Computed values

crystal, space group, system, theory, remark, result
RhAl(110)/O-terminated α-quartz SiO2(0001) coincidence interface with P substituted on Al sites, -, "most stable site, one solute atom per 1.25 nm², matched at 10:6 surface cells, rotated by 0°, SiO2 strained by 0.9% and -1.1%", DFT-r2SCAN, "an idealized interface, with no sites tried inside the SiO2; the partner has distorted", d_min(P-O) at the P solute 1.64 Å; Bader charge of the P solute 0.74 e; Voronoi cell volume of the P solute 12.4 Å3
hydroxylated monoclinic HfO2 (-111) facet with 2.3 terminal OH and 2.3 μ-OH groups per nm², -, "Cl atom (in Cl5Si2; bonded to Si; Cl-Si 2.17 Å) of reacted Si2Cl6 (split into Cl5Si2 (on Hf and O) and Cl (on Hf)), coverage 0.76 per nm²", r2SCAN on r2SCAN+rVV10 geometries, other products may be lower, "ground-state Bader charge of Cl -0.74 e; Bader charge of Cl with the core hole (hole charge included) 0.01 e; number of electrons gained by the adsorbate on core-hole formation from Bader analysis, which overestimates the charge transfer 0.18"
"SiOCN glass (H atomic fraction 11%, model stoichiometry Si40O40N18C10H14)", -, "reaction Si-N + H2O → Si-OH + H-N of one molecule with one Si-N bond, mean over 3 typical bonds", rev-vdW-DF2 on r2SCAN+rVV10 geometries, "barely checked against measurements; the glass is a bond-switching model; probably about 0.2 eV too low, to judge by coupled cluster on molecules; at some sites the attacked bond doesn't fully break; at some sites a higher saddle may lie on the way", transition-state energy above the molecule's lowest state beside the bond 1.85 eV
amorphous SiO2 film surface with an areal OH density of 4.1/nm², -, "reaction O-H* + Mo(NtBu)2(NMe2)2 → O-Mo(NtBu)2(NMe2)* + HNMe2 (Mo(NtBu)2(NMe2)2 = bis(tert-butylimido)bis(dimethylamido)molybdenum) at a full inhibitor layer of acetic acid (bound by AcOH + OH* → C2H3O2* + H2O; 3.4 per nm²), less one molecule per cell,, 1.45 nm² cell, gas at 10 Pa", transition-state theory on r2SCAN+rVV10, not checked against measurements; an unconfirmed saddle; one patch of a glass that a learned potential made; the separated products may be too high; the slab has a lower form; with estimated vibrations, "log10 of the net rate per site in s⁻¹ at 150 °C, ignoring competing reactions 4.1; log10 of the net rate per site in s⁻¹ at 250 °C, ignoring competing reactions 3.9; log10 of the net rate per site in s⁻¹ at 350 °C, ignoring competing reactions 3.0"
Pb2ZrTiO6, R3m, "Si on Pb's site, on the 3a site with 9 O neighbours at a mean 2.77 Å", DFT-HSE06, -, highest stable charge state 2 e; minimum stable charge q_min 0.00 e
wurtzite gallium(III) nitride, -, "H–B complex (H(i)–B(Ga)), charge +1", DFT-r2SCAN, -, average Bader charge of 3 N atoms 1.8 Å from the defect center -1.82 e; net atomic charge from Bader analysis for one N atom 1.9 Å from the center of the defect -1.48 e; average Bader charge of 4 Ga atoms 3.0 Å from the defect center 1.62 e; average Bader charge of 3 Ga atoms 3.1 Å from the defect center 1.61 e; net atomic charge from Bader analysis for one N atom 3.1 Å from the center of the defect -1.60 e; average Bader charge of 2 Ga atoms 3.4 Å from the defect center 1.61 e
reaction 3/4 WSi2(s) + WCl6(g) → 7/4 W(s) + 3/2 SiCl4(g), -, -, optB88-vdW//rev-vdW-DF2, "this method missed its lab check, putting depositions too far uphill", electronic energy of reaction -2.51 eV; Gibbs free energy change at 200 °C for gaseous reactants and products each at 1 bar -2.92 eV; Gibbs free energy change at 300 °C for gaseous reactants and products each at 1 bar -3.01 eV; Gibbs free energy change at 400 °C for gaseous reactants and products each at 1 bar -3.09 eV
bare Ru(0001), -, "ordered monolayer of the sulfonic acid C8H18O3S (R-SO3H → RSO3* + ½ H2, R = octyl)", r2SCAN+rVV10 on rev-vdW-DF2 geometries, this kind of calculation missed its lab check, "optimal packing density among 3.17, 3.97 and 4.54 (lowest energy per molecule) 4.54 molecules/nm²"
gas-phase electron-impact dissociative ionization CaI + e⁻ → I⁺ + Ca + 2e⁻, -, -, ωB97M-V//ωB97X-D3(BJ), not checked against measurements, "E_th (thermochemical, 0 K) 12.92 eV"
Mo(110) (clean surface), -, "MoO2Cl2 adsorbed on a full inhibitor layer of hexafluoroacetylacetone (enol) (bound by Hhfac → C5HO2F6* + ½ H2; 2.6 per nm²), less one molecule per cell,, 1.54 nm² cell, gas at 10 Pa", transition-state theory on r2SCAN+rVV10, not checked against measurements; with estimated vibrations, "common logarithm of the fraction of sites occupied by the intact molecule at equilibrium at 400 °C, disregarding reactions 0.0"
amorphous Al2O3 film surface with an areal OH density of 7.2/nm², -, "reaction O-H* + MoO2Cl2 → O-MoO2Cl* + HCl at a full inhibitor layer of (diethylamino)trimethylsilane (bound by SiMe3(NEt2) + H* → SiC3H9* + C4H11N; 2.7 per nm²), 1.11 nm² cell", optB88-vdW//r2SCAN+rVV10, not checked against measurements; one patch of a glass that a learned potential made; the slab has a lower form, TS energy relative to separated reactants 0.10 eV; activation barrier relative to the adsorbed state 0.74 eV; energy change of reaction from isolated reactants to adsorbed products -0.47 eV; overall energy change of reaction from isolated reactants to isolated products -0.25 eV
oxygen vacancy near the a-HfO2/a-SiO2 interface, -, "2.0 Å into the amorphous HfO2 from interface 1, total charge 0, reaction: among the atoms of the O vacancy + H2, a step that breaks Hf-H, Hf-O, Hf-H, Hf-O, Hf-O and Hf-H and forms Hf-O, Hf-H, Hf-O, Hf-O, Hf-O, Hf-O, Hf-H, Hf-H and O-Si", HISS, one path at one site in one model; a more direct path may be much lower; may include a change elsewhere in the stack; not checked against measurements, relative energy of the transition state (zero: separated neutral site and H2 gas molecule) -0.39 eV
B-substituted wurtzite Al0.67Sc0.33N (16.7% cation-site substitution), -, "stress-free, one quasi-random Al24Sc16B8N48 cell", DFT-PBEsol, the same calculation in r2SCAN+rVV10 missed its lab check, electromechanical coupling factor kt² 20.0 %
clean anatase TiO2(101) with adsorbed SiH3Cl, -, "coverage 0.86 per nm², intact", r2SCAN+rVV10, "at best metastable, as a reacted form is lower in r2SCAN+rVV10", "substrate deformation energy E_def,sub 0.04 eV; adsorbate distortion energy 0.01 eV; adsorbate-surface interaction energy relative to the deformed fragments -0.62 eV; nonlocal vdW term of the adsorption energy -0.25 eV; ΔZPVE upon adsorption 0.03 eV; maximum harmonic frequency of the adsorbate 2293 cm-1"
isolated slab of 5 cation layers cleaved from bulk rutile GeO2 (P42/mnm) along the (100) plane, -, bare, HSE06 on r2SCAN+rVV10 geometries, not checked against measurements; the k-mesh can miss a band edge, "electron affinity (EA) based on the bulk conduction band edge, averaged over the top and bottom surfaces 5.85 eV"
"aqueous-phase rupture of the Si–O linkage by H2O, facilitated by H3PO4, in tin silicate modeled as the cluster Si(OH)3-OSn(OH)3", -, "3 further explicit waters, etchant at 1 mol/L, associative path", LC-ωPBE-D3(BJ)/SMD//B3LYP-D4, "this method missed its lab check; the metal has fewer neighbors than in many solids, so may react far more easily than its film; the metal may hold too few waters; forms with a further bridge, which can be much lower, were left out", largest free energy barrier at 25 °C measured from the reactants or any preceding minimum 64.2 kJ mol⁻¹; per-bond log10 TST rate (rate in s⁻¹) for 1 M etchant at T = 25 °C 1.5
bare Cu(111), -, "full inhibitor layer of benzotriazole (bound by benzotriazole → C6H4N3* + ½ H2), 1.48 nm² cell, 4.7 molecules per nm²", r2SCAN+rVV10, this method missed its lab check on layers' densities and losses, average ΔE of reaction per molecule -1.23 eV; reaction energy of putting back the most weakly held molecule -1.00 eV
wurtzite zinc(II) oxide, -, "C atom occupying an O lattice site, charge -1, spin 1/2, about C1 symmetry, nucleus: C with 4 Zn at 1.95 to 1.97 Å, part of the defect and with the most spin", DFT-HSE06, -, isotropic ¹³C hyperfine coupling constant 38.6 MHz; b(¹³C) (where A∥ = a + 2b) 54.6 MHz; atomic spin population (Voronoi partitioning) 0.628 electrons; PAW-sphere s spin population of the atom 0.017 electrons; spin-up minus spin-down p occupation in the atom's PAW sphere 0.319 electrons
Al3Sc (scandium trialuminide), Pm-3m, 0.2 at.% excess Sc, PBEsol + transition-state theory with r2SCAN vibrations, the same calculation in r2SCAN missed its lab check on diffusion in compounds; a lower path may exist, activation energy for net-transport (not tracer) diffusion of Sc at 300 °C 1.90 eV; log₁₀(D / cm² s⁻¹) for net Sc transport at 100 °C (non-tracer) -30.1; log₁₀(D / cm² s⁻¹) for net Sc transport at 300 °C (non-tracer) -21.1; log₁₀(D / cm² s⁻¹) for net Sc transport at 400 °C (non-tracer) -18.6
OH⁻ + ZrCl(OH)2 fragmentation channel in DEA to gaseous ZrCl(OH)3, -, -, r2SCAN-D4//ωB97X-D3(BJ), not checked against measurements, "E_th (thermochemical, 0 K) 3.65 eV"
Ta (tantalum metal), Im-3m, "under a constant hydrostatic tension of 2 GPa, in shear on (112) along [-1-11], other stresses relaxed, stress and strain counted from the hydrostatic state", DFT-PBEsol, not checked against measurements; in r2SCAN an instability sets in before the peak, ideal shear strength τ_max (first peak of true stress vs. strain) 6.73 GPa; engineering shear strain at peak shear stress 19.6 %
"first transition state in the aqueous cleavage of the Si-H bond of Si-H at a corner of a ten-atom cage cut from silicon and capped with H, as on a (111) face (a cluster model of silicon) by water", -, "3 further explicit waters, in pure water, associative path; at this point: Si-O forms and 2 H transfers", B3LYP-D4/C-PCM, -, "Si–H distance to the leaving group 1.497 Å; magnitude of the imaginary vibrational frequency 356 cm-1; length of the partially formed Si-O bond 1.886 Å; ∠(forming bond, bond to LG) 91 °"
"AlN(10-10), with one NH2 on each top Al and one H on each top N", -, "C atom (in CH5AlN; bonded to 3 H and Al) of the adsorbed product of the step N-AlMe2* + NH3 → N-AlMe(NH2)* + CH4 (earlier: AlMe3 monomer binds at N-H and loses Me as CH4), coverage 1.08 per nm²", r2SCAN+rVV10, the product may have lower forms, distance from C to its nearest bonded H neighbour 1.09 Å; d_max(C–H) 1.10 Å; bond distance R(C–Al) 1.99 Å; vertical distance above the highest heavy atom of the adsorbate-free surface 1.4 Å
"ZrO2:Y (Pca2₁, 6.25% cation-site substitution, 1.56% of O sites vacant for charge balance)", -, "(001) film at -1% biaxial strain, one quasi-random Zr30Y2O63 cell, uniform polarization reversal through the tetragonal structure", DFT-PBEsol, not checked against measurements, "polarization reversal barrier 30.3 meV per formula unit; energy of the switched state relative to the initial state, with the dopant sites unchanged 14.0 meV per formula unit; P_sp (half the switching charge along c) 51.5 μC/cm²"
β-ZrF4(-111), -, "reaction Zr* + 4 F* + TMEDA(g) → Zr vacancy + ZrF4(TMEDA)(g) (TMEDA = tetramethylethylenediamine) at a top Zr atom (originally bonded to 6 F), 1.80 nm² cell", RPBE//r2SCAN+rVV10, not checked against measurements, overall reaction energy per removed atom -0.38 eV
an isolated pair of neutral Co and Au atoms, -, "lowest electronic state found, relative to the separate atoms", scalar-relativistic MP2, not checked against measurements, pair interaction energy at an interatomic distance of 1.4 Å 25.74 eV; pair interaction energy at an interatomic distance of 2.2 Å -2.205 eV
amorphous In-Ga-Zn-O (In:Ga:Zn = 1:3:6), -, "Ga atom (bonded to 4 O; 2.59 Å from the defect) at interstitial H (charge -1; as H on metal; nearest metals Zn at 1.7 Å, Zn at 1.7 Å, Ga at 2.6 Å, Zn at 2.7 Å and Ga at 3.0 Å)", HSE06 on r2SCAN geometries, such values missed their lab check; a learned potential made the glass; usually not the lowest form at this charge, ⁷¹Ga C_Q 20.3 MHz
"clean (2×2) adatom-reconstructed Si(111) surface, with rest atoms, after uptake of 7.8 H atoms/nm²", -, "removal of one surface atom as SiH(g), 1.53 nm² cell", rev-vdW-DF2//r2SCAN+rVV10, "not checked against measurements; a rebuilt layer, which a real surface needn't reach; an upper bound", "ΔE_removal at the most favorable site found, with any ligands drawn from the surface 5.38 eV"
Sn on W's site beside a vacancy of Se in free-standing monolayer 2H-WSe2, -, -, DFT-HSE06, not checked against measurements, association energy (positive if bound) for neutral pair from neutral constituents 1.24 eV
gaseous ZnCl2(C2H4), -, name: dichloro(ethylene)zinc, binary-encounter-Bethe (BEB) theory on Hartree-Fock orbitals with an ωB97M-V threshold, not checked against measurements, total electron ionization cross section at 100 eV 13.2 Å²; total electron ionization cross section at 200 eV 10.7 Å²; total electron ionization cross section at 500 eV 6.49 Å²; total electron ionization cross section at 1000 eV 4.03 Å²
Ni replacing one Pd atom in isolated 1L pentagonal PdSe2, -, -, rev-vdW-DF2, such values missed their lab check, acceptor ionization energy (0/-1) 1.76 eV; (0/-1) CTL below the CBM -0.37 eV; vacuum-referenced (0/-1) charge transition level -3.84 eV
sublimation Zr2(thd)2(OiPr)6(s) → Zr2(thd)2(OiPr)6(g), -, "molecular crystal, space group P-1, 1 formula unit per primitive cell, an ordered model of a disordered crystal", r2SCAN-D4//rev-vdW-DF2, the same calculation in rev-vdW-DF2 missed its lab check on differences between like compounds, energy of sublimation in the static-lattice approximation 165.7 kJ mol⁻¹; sublimation enthalpy ΔH_sub at 298 K 164.0 kJ mol⁻¹; D4 term of the sublimation energy excluding zero-point and thermal effects 126.3 kJ mol⁻¹